Compound, Symmetry, Case, Theory, Result
PdSiTe, Pca21, +3% biaxial strain in the (100) plane, TM, theoretical bandgap 0.00 eV
SnGeSi4N8, Pm, "+1% uniaxial strain along [100], other dimensions held", r2SCAN meta-GGA, theoretical bandgap 3.26 eV
Zr3Pt4Sb4, I-42m, -, r2SCAN meta-GGA, unit-cell parameter a 6.382 Å; c lattice constant 12.54 Å; theoretical density 10.02 g/cm³; mean nearest-neighbor separation 2.714 Å
V2Si5C7, R3m, -, DFT (PBEsol), net magnetization 0.02 μB per atom
YRh2Al2, I4/mmm, using the YCo2Al2 cell parameters, HSE06 hybrid DFT, bulk modulus B0 211 GPa
Ca2Co2Cu, Immm, "spiral magnetic structure, 120° turn angle", AM05, net magnetization 0.00 μB per atom
Cd5HgS3Te3, Cm, -, MACE-MPA-0 (machine-learned potential), atomic volume 31.2 Å3/atom
C18H24N2O4, P-1, at a pressure of 2 GPa, HSE06+D3, theoretical bandgap 1.60 eV
Co3Ni2Cu2, R3m, -, PBEsol+DMFT, theoretical bandgap 0.00 eV
CuBS2, P2_1, "under uniaxial strain of +1.5% in the [001] direction, other dimensions fixed", HSE06 hybrid DFT, mean nearest-neighbor separation 1.928 Å; minimum first-shell distance around Cu 2.304 Å; maximum first-shell bond length around copper 2.841 Å
27H-carborundum, P3m1, +1% axial strain in the [11-20] direction, EDIP (force field), energy difference ΔE with respect to the unstrained lattice 1.213 meV per atom; stress along the uniaxial loading direction (positive for tension) 3.732 GPa
CoPt7, Fm-3m, biaxially strained by -2% in the (001) plane, DFT (PBEsol), atomic volume 14.3 Å3/atom